| Formula | System | Functional | Remark | Smallest-magnitude principal value of the ²⁷Al hyperfine tensor [MHz] | Intermediate-magnitude principal component of A(²⁷Al) [MHz] | Aluminum-27 A-tensor principal value with the largest magnitude [MHz] |
|---|---|---|---|---|---|---|
| wurtzite AlN | Ir_Al center, charge -1, spin 3/2, about C3v symmetry, nucleus: Al with 4 N at 1.89 Å, 5.12 Å from the atom with the most spin | HSE06 | the isotropic part lacks core polarization | 2.64 | 2.64 | 3.73 |
| alpha-Al2O3 | Ca_Al–Ga_Al center, charge 0, spin 1/2, about C1 symmetry, nucleus: Al with 6 O at 1.85 to 1.97 Å, 1.87 Å from the atom with the most spin | HSE06 | the isotropic part lacks core polarization | -12.6 | -14.7 | -15.3 |
| cubic Y2O3 | Al_Y–H_i center, charge +2, spin 1/2, on the Y site with 6 O at a mean 2.28 Å, about C1 symmetry, nucleus: Al with 4 O at 1.80 to 1.82 Å, part of the defect, 3.09 Å from the atom with the most spin | HSE06 | the isotropic part lacks core polarization | -3.15 | -4.19 | -4.53 |
| low quartz (SiO2) | Al_Si–Sn_Si center, charge +1, spin 1, about C1 symmetry, nucleus: Al with 4 O at 1.67 to 1.81 Å, part of the defect, 1.81 Å from the atom with the most spin | HSE06 | HSE06, which gave the structure, may spread the hole too far; the isotropic part lacks core polarization | -27.0 | -27.4 | -29.5 |
| m-ZrO2 | Al_Zr–F_O center, charge +1, spin 1/2, on the O site with 3 Zr at a mean 2.09 Å, about C1 symmetry, nucleus: Al with 5 O at 1.85 to 1.98 Å, part of the defect, 2.93 Å from the atom with the most spin | HSE06 | a lower, rearranged state exists; the isotropic part lacks core polarization | -4.44 | -5.55 | -6.09 |